Simulation summary

UNiRu2(1 1 2) (P4/mmm, #123)
functional: PET-MAD, on structures that it relaxed and DFT didn't
remark: on (112), next to Ni, Ru and U
co-adsorption energy of neighbouring H2 fragments from a machine-learning interatomic potential at its own optimised geometries: -1.06 eV

L12 PdCu3 (Pm-3m), (111) surface
functional: PET-MAD, on structures that it relaxed and DFT didn't
remark: on (111), next to Cu and Pd
co-adsorption energy of neighbouring H2 fragments from a machine-learning interatomic potential at its own optimised geometries: -0.82 eV